Simulation summary

formula & space group & functional & result \\
\hline
ZnNi$_9$Zr$_2$ & P4/mmm, no. 123 & DFT-r2SCAN & 450 nm reflectance 62 %; 550 nm reflectance 61 %; 633 nm reflectance 66 %; 650 nm reflectance 66 % \\
RuRb$_2$Cs$_2$O$_4$ & C2/m, no. 12 & DFT-r2SCAN & calculated E$_{gap}$ 0.67 eV \\
ScYCTe & P$\bar{6}$m2, no. 187 & DFT-r2SCAN & unscreened free-carrier plasma energy ħω_p 1.99 eV; lowest of the three principal unscreened plasma energies 1.01 eV; lowest plasmon excitation energy 0.63 eV; optical transparency window width ΔE above the plasmon 0.00 eV; solar absorptivity of the opaque material 63 %; visible light transmittance of a 10 nm film 36 % \\
CaTl$_2$Cs$_2$Cl$_6$ & C2/m, no. 12 & r2SCAN+rVV10 & cell volume per atom 35.1 Å^3/atom \\
Zn$_6$Au$_3$La$_2$ & P$\bar{6}$2m, no. 189 & DFT-r2SCAN & spectral extent of optical hyperbolicity 0.00 eV; ⟨ε$_2$^inter⟩ (800–2500 nm) 58 \\
AlHf$_4$C$_3$ & P6$_3$/mmc, no. 194 & DFT-r2SCAN & ⟨ε$_2$^inter⟩ (800–2500 nm) 23 \\
ScPaV2O8 & I-4 & DFT-HSE06 & calculated direct band gap 2.25 eV; calculated electronic band gap E$_g$ with SOC included 2.18 eV \\
In$_3$Pd$_4$Zr & P4/mmm, no. 123 & DFT-r2SCAN & number of 4d electrons per zirconium atom in filled states 2.8; centre of gravity of the occupied Zr 4d states with respect to the Fermi energy -2.81 eV; number of 4d electrons per palladium atom in filled states 9.3; centre of gravity of the occupied Pd 4d states with respect to the Fermi energy -3.44 eV; number of 5s electrons per indium atom in filled states 1.0; centre of gravity of the occupied In 5s states with respect to the Fermi energy -6.49 eV \\
Cu$_2$LaSi$_2$ & I4/mmm, no. 139 & DFT-r2SCAN & cell volume per atom 17.0 Å^3/atom \\
strontium disilicide & P4$_3$32, no. 212 & DFT-r2SCAN & plasma frequency 0.70 eV; root-mean-square Fermi velocity 2.19 ×10⁵ m/s; ρλ 268 ×10⁻¹⁶ Ω m² \\
PtRhNiMo & I$\bar{4}$m2, no. 119 & DFT-r2SCAN & electronic density of states at the Fermi level N(E$_F$) 0.73 per eV per atom \\
PtPdAgF$_6$ & P4$_2$nm, no. 102 & DFT-r2SCAN & hole effective mass m$_h$* in the (001) plane 1.6 m_e; m*$_h$,∥c 21 m_e \\
ZrTb$_3$Rb$_3$S$_8$ & R$\bar{3}$m, no. 166 & r2SCAN+rVV10 & minimum zirconium–sulfur bond distance d$_{min}$ 2.61 Å; minimum terbium–sulfur bond distance d$_{min}$ 2.74 Å; minimum rubidium–sulfur bond distance d$_{min}$ 3.29 Å \\
hexagonal Co2Ge & P63/mmc & DFT-r2SCAN & logarithmic derivative of the magnetic moment with respect to volume 3.26; bulk modulus B 177 GPa \\
BiLaSr & I4/mmm, no. 139 & r2SCAN+rVV10 & magnetic moment 0.22 μB per atom \\
FeNbSi & P2$_1$/m, no. 11 & DFT-r2SCAN & minimum iron–silicon bond distance d$_{min}$ 2.34 Å; minimum niobium–silicon bond distance d$_{min}$ 2.60 Å \\